Calculated properties

intermetallic Sc2CoZn (Cmcm) by r²SCAN => wavelength of the dip in reflectivity 730 nm, dip reflectivity R_dip 38 %
inverse perovskite InEr3N by r²SCAN => wavelength of the dip in reflectivity 450 nm, dip reflectivity R_dip 47 %
Y2Pt4InAl3 (P-4m2) by r²SCAN => wavelength of the dip in reflectivity 440 nm, dip reflectivity R_dip 33 %
intermetallic TiV2Ru (Immm) by r²SCAN => wavelength of the dip in reflectivity 400 nm, dip reflectivity R_dip 58 %
Na3Tl5 (I4/mmm) by r²SCAN => wavelength of the dip in reflectivity 460 nm, dip reflectivity R_dip 75 %
Mg3Ni2CuIn3 (P-62m) by r²SCAN => wavelength of the dip in reflectivity 690 nm, dip reflectivity R_dip 55 %
BaCo2Si2 (I4/mmm) by r²SCAN => wavelength of the dip in reflectivity 520 nm, dip reflectivity R_dip 36 %
intermetallic Ti4MnCo (P4/mmm) by r²SCAN => wavelength of the dip in reflectivity 400 nm, dip reflectivity R_dip 48 %
intermetallic Mg4Pt3Au (R-3m) by r²SCAN => wavelength of the dip in reflectivity 650 nm, dip reflectivity R_dip 70 %
intermetallic Mg4PdAg (P4/mmm) by r²SCAN => wavelength of the dip in reflectivity 690 nm, dip reflectivity R_dip 62 %
Zr2Ir2Ga (Immm) by r²SCAN => wavelength of the dip in reflectivity 540 nm, dip reflectivity R_dip 39 %
intermetallic CaLa4Au5 (P4/mmm) by r²SCAN => wavelength of the dip in reflectivity 390 nm, dip reflectivity R_dip 23 %
Ca2LaRuC4 (calcium lanthanum ruthenium carbide) (C2/m) by r²SCAN => wavelength of the dip in reflectivity 660 nm, dip reflectivity R_dip 35 %
Zr2SiAsSe2 (P-4m2) by r²SCAN+rVV10 => wavelength of the dip in reflectivity 600 nm, dip reflectivity R_dip 41 %
B19 AuCd (Pmma) by r²SCAN => wavelength of the dip in reflectivity 690 nm, dip reflectivity R_dip 78 %
La2H5 (I41/amd) by r²SCAN => wavelength of the dip in reflectivity 580 nm, dip reflectivity R_dip 14 %
terbium disulfide (TbS2) (P4/nmm) by r²SCAN => wavelength of the dip in reflectivity 450 nm, dip reflectivity R_dip 13 %
intermetallic SrCaNi2In4 (Amm2) by r²SCAN => wavelength of the dip in reflectivity 650 nm, dip reflectivity R_dip 48 %
Sr2AgGa3Ge4 (strontium silver gallium germanide) (P-4m2) by r²SCAN => wavelength of the dip in reflectivity 580 nm, dip reflectivity R_dip 51 %
intermetallic CaScAl (P63/mmc) by r²SCAN => wavelength of the dip in reflectivity 440 nm, dip reflectivity R_dip 38 %
AgAl5 (P4/mmm) by r²SCAN => wavelength of the dip in reflectivity 700 nm, dip reflectivity R_dip 79 %
intermetallic Ca2MgPt2 (Immm) by r²SCAN => wavelength of the dip in reflectivity 500 nm, dip reflectivity R_dip 33 %
Ba2Pd6InP (barium palladium indium phosphide) (R-3m) by r²SCAN => wavelength of the dip in reflectivity 610 nm, dip reflectivity R_dip 47 %
intermetallic AgAu2 (Cmcm) by r²SCAN => wavelength of the dip in reflectivity 390 nm, dip reflectivity R_dip 37 %
Cu4AgSn (F-43m) by r²SCAN => wavelength of the dip in reflectivity 730 nm, dip reflectivity R_dip 59 %
intermetallic Y2CuIn (Fm-3m) by r²SCAN => wavelength of the dip in reflectivity 410 nm, dip reflectivity R_dip 43 %
intermetallic HfPtAu (I4mm) by r²SCAN => wavelength of the dip in reflectivity 630 nm, dip reflectivity R_dip 34 %
Hf3CuC (hafnium copper carbide) (Cmcm) by r²SCAN => wavelength of the dip in reflectivity 420 nm, dip reflectivity R_dip 32 %
Y4AsSe3 (Cmmm) by r²SCAN => wavelength of the dip in reflectivity 530 nm, dip reflectivity R_dip 7 %
intermetallic Sc4TiAl3 (P4/mmm) by r²SCAN => wavelength of the dip in reflectivity 420 nm, dip reflectivity R_dip 49 %
Sr2Cu3AgAs4 (strontium copper silver arsenide) (P-4m2) by r²SCAN => wavelength of the dip in reflectivity 590 nm, dip reflectivity R_dip 28 %
WMoNi4 (Pmmm) by r²SCAN => wavelength of the dip in reflectivity 610 nm, dip reflectivity R_dip 58 %